First-principles data

1. near-interface N dangling bond with two N-Si back bonds in a nitrided-SiO2/Si(001) stack, 1.9 Å into the amorphous SiO2 from interface 2, total charge -1, reaction: N-H → bare N + H in a nearby bond: DFT (r2SCAN) (remark: one path at one site in one model; the products have a lower arrangement; not checked against measurements) energy of the final state relative to the neutral passivated site alone and an electron at the conduction edge of Si 3.26 eV